compound	case	theory	remark	result
a C dangling bond (backed by three Si) near the interface of SiO2 on 4H-SiC(1-100)	1.4 Å into the 4H-SiC from interface 2	HISS	one site in one model; the same calculation in HSE06 failed its lab check	spacing of the (q/q−1) and (q+1/q) charge transition levels, U_eff = ε(q/q−1) − ε(q+1/q), at q = 0 2.30 eV
peroxide defect formed by hole self-trapping (charge state +2) in low-density a-InGaZnO$_4$ (5.24 g/cm³)	located within a few Å of an O atom contributing to the VBM, whose bonds were originally 1.83 and 1.90 Å to Zn and 2.11 Å to In	HSE06 (relaxed in HSE06)	a learned potential made the glass; not checked against measurements, and a related check on crystals missed; one site in one model	effective electron–electron correlation energy U -0.26 eV